rhombohedral Al2GaScO6 in #146
functional: GGA-PBE
mixing energy relative to ScAlO3 and GaAlO3 in the R3c structure: 12.13 meV per atom